At the r²SCAN+rVV10//rev-vdW-DF2 level, Ta(CH3OH)(CH3O)2(NH) adsorbed on (10-11)-oriented ε-TaN terminated by nitrogen atoms (remark: the same calculation in rev-vdW-DF2 missed its lab check) shows an E_f [Ta(s)/CH4(g)/H2O(g)/NH3(g)/H2(g) references] of -3.01 eV.